DFT results

Within PBEsol, VNbN₂ (P6̄) is found to have a formation energy of -1.28 eV/atom.

Bi4SSe3Te2 (C2/m) was studied in PBE+D4, where its formation energy equals -0.40 eV/atom.

YSc2GaAlN5 (Cm) was studied in PBEsol, where its formation energy equals -1.40 eV/atom.

B31 nickel monosilicide was studied in revPBE (remark: doubtful: it includes the strain energy of another functional's geometry), where its formation energy equals -0.44 eV/atom. When it is measured, the formation enthalpy is -85.9 kJ/mol, or -0.445 eV/atom.

CuPt-ordered GaAlAs2 (R3m) was studied in PET-OMAD-S (machine-learned potential), where its formation energy equals -0.37 eV/atom.

ZrSnS2Se2 (P2/m) was studied in PBE+rVV10L (remark: doubtful: it includes the strain energy of another functional's geometry), where its formation energy equals -0.89 eV/atom.

Within rSCAN, ordered PtGe₀.₅Si₀.₅ (Pmn2₁) (remark: doubtful: it includes the strain energy of another functional's geometry) is found to have a formation energy of -0.55 eV/atom.

Within MACE-MPA-0 (machine-learned potential), ZnCd₄MgSeS₅ (Pm) is found to have a formation energy of -0.78 eV/atom.

Within PBE, W₂TeMoO₁₂ (Pmmm) (remark: doubtful: it includes the strain energy of another functional's geometry) is found to have a formation energy of -1.67 eV/atom.

Ga₃NO₃ (P6₃/m) was studied in PBEsol, where its formation energy equals -1.48 eV/atom.

Sb4SeS3I4 (Pm) was studied in PET-MAD-S 1.6+D3(BJ) (machine-learned potential), where its formation energy equals -0.52 eV/atom.

Within LDA, GeSb2Se2Te2 (R3m) (remark: doubtful: it includes the strain energy of another functional's geometry) is found to have a formation energy of -0.13 eV/atom.

ZrHfBr₄Cl₄ (P2) was studied in rVV10 (remark: doubtful: it includes the strain energy of another functional's geometry), where its formation energy equals -1.86 eV/atom.

ordered Cd₀.₅Zn₀.₅O (Cmmm) was studied in PBE, where its formation energy equals -1.19 eV/atom.

Sn₄Pb (I4̄m2) was studied in PBE (remark: doubtful: it includes the strain energy of another functional's geometry), where its formation energy equals 0.08 eV/atom.

Bi₂La (Cmce) was studied in vdW-DF-cx (remark: doubtful: it includes the strain energy of another functional's geometry), where its formation energy equals -0.73 eV/atom.